compound	symmetry	case	functional	remark	result
TiSn3S6Te2	P3m1	-	rVV10	-	lowest q = 0 optical phonon frequency ν_opt (minus sign if imaginary) 16.54 1/cm
orthorhombic Ag₂ZnSiS₂Se₂	Fmm2	in the unit cell of Ag₂ZnGeS₂Se₂	PET-OMat-S (machine-learned potential)	-	lowest q = 0 optical phonon frequency ν_opt (minus sign if imaginary) 41.56 1/cm
tetragonal LiFeI₄	I4̄	-	GGA-PBEsol	not the ground state	lowest q = 0 optical phonon frequency ν_opt (minus sign if imaginary) 27.67 1/cm
TiAs2O6F2	P-3m1	on the lattice of HfAs2O6F2	r2SCAN+D3(BJ)	-	lowest q = 0 optical phonon frequency ν_opt (minus sign if imaginary) 40.68 1/cm
CuAgHgSnSe2Te2	C2	-0.8% biaxial strain in the (010) plane	GGA-PBEsol	-	lowest q = 0 optical phonon frequency ν_opt (minus sign if imaginary) 24.18 1/cm
orthorhombic ordered In₀.₅Al₀.₅P₀.₅As₀.₅	Pmm2	under biaxial strain of +2% in the (001) plane	GGA-PBEsol	-	lowest q = 0 optical phonon frequency ν_opt (minus sign if imaginary) 80.05 1/cm; lattice thermal conductivity (κxx + κyy + κzz)/3 at 300 K 24.64 W/m-K; average lattice thermal conductivity of the isotopically pure crystal at 300 K 24.70 W/m-K
CaO4	P2/m	-	rVV10	-	lowest q = 0 optical phonon frequency ν_opt (minus sign if imaginary) 74.28 1/cm
hexagonal WAs₂	P6₃/mmc	-	r²SCAN	-	lowest q = 0 optical phonon frequency ν_opt (minus sign if imaginary) 51.96 1/cm